Relaxed structures from a DFT study of the reaction N2O* → N2* + O* on Rh(111) precovered with 1.9 acac per nm²

They can include metastable forms and reference structures, such as a clean host or a free molecule. Learned potentials proposed many of the starting structures, and made any amorphous part.

A slab (C15H21O6Rh100), relaxed in rev-vdW-DF2 with the first 50 atoms held:
142
Lattice="13.4753 0 0 -6.7377 11.67 0 0 0 25" pbc="T T F"
Rh 0 1.556 6
Rh 2.695 1.556 6
Rh 5.39 1.556 6
Rh 8.085 1.556 6
Rh 10.78 1.556 6
Rh -1.347 3.89 6
Rh 1.348 3.89 6
Rh 4.043 3.89 6
Rh 6.738 3.89 6
Rh 9.433 3.89 6
Rh -2.695 6.224 6
Rh 0 6.224 6
Rh 2.695 6.224 6
Rh 5.39 6.224 6
Rh 8.085 6.224 6
Rh -4.043 8.558 6
Rh -1.347 8.558 6
Rh 1.348 8.558 6
Rh 4.043 8.558 6
Rh 6.738 8.558 6
Rh -5.39 10.892 6
Rh -2.695 10.892 6
Rh 0 10.892 6
Rh 2.695 10.892 6
Rh 5.39 10.892 6
Rh 1.348 0.778 8.2
Rh 4.043 0.778 8.2
Rh 6.738 0.778 8.2
Rh 9.433 0.778 8.2
Rh 12.128 0.778 8.2
Rh 0 3.112 8.2
Rh 2.695 3.112 8.2
Rh 5.39 3.112 8.2
Rh 8.085 3.112 8.2
Rh 10.78 3.112 8.2
Rh -1.347 5.446 8.2
Rh 1.348 5.446 8.2
Rh 4.043 5.446 8.2
Rh 6.738 5.446 8.2
Rh 9.433 5.446 8.2
Rh -2.695 7.78 8.2
Rh 0 7.78 8.2
Rh 2.695 7.78 8.2
Rh 5.39 7.78 8.2
Rh 8.085 7.78 8.2
Rh -4.043 10.114 8.2
Rh -1.347 10.114 8.2
Rh 1.348 10.114 8.2
Rh 4.043 10.114 8.2
Rh 6.738 10.114 8.2
Rh 2.696 -0.001 10.343
Rh 5.391 4.669 10.349
Rh -1.343 7.001 10.348
Rh 4.041 11.668 10.349
Rh 0 0.014 10.377
Rh 5.401 0.005 10.362
Rh 8.082 0.01 10.358
Rh 1.338 2.339 10.363
Rh 4.058 2.327 10.377
Rh 9.429 2.334 10.357
Rh 12.117 2.31 10.414
Rh 6.725 2.356 10.414
Rh -2.692 4.662 10.357
Rh -0.006 4.656 10.358
Rh 2.675 4.65 10.382
Rh 8.087 4.673 10.358
Rh -4.016 7.002 10.415
Rh 1.331 6.999 10.381
Rh 4.055 6.986 10.379
Rh 6.751 7 10.359
Rh -2.706 9.326 10.376
Rh 5.417 9.326 10.38
Rh 8.087 9.325 10.363
Rh -0.005 9.362 10.381
Rh 2.703 9.352 10.382
Rh 2.702 1.544 12.492
Rh 4.015 3.88 12.506
Rh 9.433 3.89 12.5
Rh 2.681 6.233 12.518
Rh 0.009 6.292 12.549
Rh 4.044 8.54 12.514
Rh -1.342 8.586 12.51
Rh 1.36 8.566 12.518
Rh -5.386 10.908 12.496
Rh -2.712 10.89 12.496
Rh 2.748 10.852 12.546
Rh 5.408 10.873 12.507
Rh -0.001 1.547 12.601
Rh 10.751 1.522 12.598
Rh 5.382 1.56 12.601
Rh 8.078 1.59 12.565
Rh -1.373 3.867 12.567
Rh 6.727 3.928 12.601
Rh -2.656 6.216 12.598
Rh 5.325 6.196 12.555
Rh 8.116 6.215 12.564
Rh -4.033 8.564 12.6
Rh 1.345 3.893 12.681
Rh 6.736 8.556 12.683
Rh 0.002 10.891 12.682
O 9.71 0.382 14.282
O 6.259 5.398 14.28
O -1.149 5.887 14.279
C 8.428 0.861 14.513
C -0.921 4.539 14.513
C 7.314 6.27 14.513
O 5.467 1.137 14.612
O 0.316 1.836 14.612
C 0.538 4.24 14.643
C 6.842 7.682 14.643
O -4.443 8.697 14.613
C 0.703 11.417 14.643
C 1.056 2.912 14.811
C 7.732 8.796 14.812
C -0.707 11.631 14.812
H 2.92 1.855 15.146
H 1.127 5.051 15.092
H 5.845 7.784 15.092
H 1.112 10.501 15.092
H -5.769 10.939 15.149
H -2.552 10.54 15.151
H 9.146 2.7 15.351
H 10.604 4.24 15.355
H 8.546 4.729 15.356
C 8.378 1.946 15.562
H 7.387 2.418 15.589
C 2.339 2.691 15.572
H 11.727 2.859 15.591
H 2.972 3.589 15.587
C -1.835 3.953 15.563
C 8.278 5.771 15.564
H 9.182 6.393 15.591
H -1.074 9.633 15.593
C 7.279 10.016 15.576
H 6.185 10.11 15.597
C -1.537 10.629 15.576
H 8.594 1.501 16.552
H 2.08 2.416 16.61
H -1.555 4.362 16.553
H 7.783 5.809 16.553
H 7.652 9.93 16.613
H -1.646 10.993 16.613
